Calculated properties

GLLB-SC run on Ga2SiTe (I-42d) finished: directional harmonic mean hole mass ⟨1/m_h*⟩⁻¹ = 0.178 mₑ
r2SCAN+D3(BJ) run on tetragonal ThOPo (P4/nmm, tetragonal) finished: directional harmonic mean hole mass ⟨1/m_h*⟩⁻¹ = 0.315 mₑ
optB88-vdW run on Ba4PI5 (C2/m) (remark: doubtful) finished: directional harmonic mean hole mass ⟨1/m_h*⟩⁻¹ = 0.826 mₑ
DFT-PBEsol run on triclinic ordered Mg2Zr0.5Ti0.5O4 (P-1, triclinic) finished: directional harmonic mean hole mass ⟨1/m_h*⟩⁻¹ = 0.893 mₑ, mixing energy relative to Mg2ZrO4 and Mg2TiO4 in the C2/m structure = 7.439 meV per atom
DFT (LDA) run on monoclinic LaScO3 (P21/m, monoclinic) (remark: doubtful) finished: directional harmonic mean hole mass ⟨1/m_h*⟩⁻¹ = 2.018 mₑ
rMGGAC run on monoclinic AgIBr2 (C2/m, monoclinic) (remark: doubtful) finished: directional harmonic mean hole mass ⟨1/m_h*⟩⁻¹ = 0.924 mₑ
HLE17 run on monoclinic Mg3Cd3SSe5 (Cm, monoclinic) finished: directional harmonic mean hole mass ⟨1/m_h*⟩⁻¹ = 0.612 mₑ
rev-vdW-DF2 run on monoclinic BiSb3SeTe5 (Cm, monoclinic), nanosheet, 2 layers finished: directional harmonic mean hole mass ⟨1/m_h*⟩⁻¹ = 0.238 mₑ
r2SCAN+D3(BJ) run on W2S3Te (P2/m) finished: directional harmonic mean hole mass ⟨1/m_h*⟩⁻¹ = 0.795 mₑ
DFT-PBEsol run on rhombohedral Cu3VSe3S (R3m, rhombohedral) finished: directional harmonic mean hole mass ⟨1/m_h*⟩⁻¹ = 0.528 mₑ, mixing energy relative to Cu3VSe4 and Cu3VS4 in the P-43m structure = -2.339 meV per atom
r2SCAN+D3(BJ) run on rhombohedral Ba3SiS2O3 (R3m, rhombohedral) (remark: doubtful) finished: directional harmonic mean hole mass ⟨1/m_h*⟩⁻¹ = 0.833 mₑ
r2SCAN+D3(BJ) run on rhombohedral MgI2 (R-3m, rhombohedral) finished: directional harmonic mean hole mass ⟨1/m_h*⟩⁻¹ = 0.739 mₑ
r2SCAN+rVV10 run on Rb2AgCl7 (C2/m) finished: directional harmonic mean hole mass ⟨1/m_h*⟩⁻¹ = 1.932 mₑ
HISS+SOC run on Cs3Al2GaBi3H3 (R3) finished: directional harmonic mean hole mass ⟨1/m_h*⟩⁻¹ = 0.072 mₑ
TASK run on rhombohedral Sc2C3N6 (R32, rhombohedral) finished: directional harmonic mean hole mass ⟨1/m_h*⟩⁻¹ = 0.992 mₑ
DFT-PBEsol run on monoclinic Li2MgZrSe4 (P2/m, monoclinic) finished: directional harmonic mean hole mass ⟨1/m_h*⟩⁻¹ = 0.386 mₑ, G_Hill = 30.17 GPa, isotropic Young's modulus in the Voigt–Reuss–Hill (VRH) scheme = 74.91 GPa, ω_max(Γ) of the simulation cell = 310.1 cm-1, isotropic Poisson ratio (VRH) = 0.241, longitudinal wave speed c_L in a polycrystal = 4.376 km s⁻¹